formula	case	theory	remark	Bader charge on the reacting Hf atom in the transition state [e]	Bader charge on the reacting Cl atom in the transition state [e]
amorphous SiO2 surface bearing 4.1 OH groups per nm²	reaction O-H* + HfCl4 → O-HfCl3* + HCl at a full inhibitor layer of butanoic acid (bound by nPrCOOH + OH* → C4H7O2* + H2O; 3.4 per nm²), less one molecule per cell,, 1.45 nm² of surface per supercell	r²SCAN+rVV10	an unconfirmed saddle; one patch of a glass that a learned potential made; the slab has a lower form	2.57	-0.56